Computed values

Al-terminated (110) facet of γ-phase TiAl with adsorbed C atoms, lateral cell area: 1.37 nm² | rev-vdW-DF2 | Φ at 0.7 adsorbates per nm² 4.26 eV | q_Bader per adsorbate (average, 0.7 nm⁻²) -2.17 e
initially unpassivated silver (111) surface with iodine adsorbed to an areal density of 4.6 atoms/nm², A = 0.86 nm² per surface cell | r2SCAN+rVV10 (remark: this method missed its lab check on level shifts) | work function (WF) 5.03 eV | work function shift with respect to the unmodified surface 0.53 eV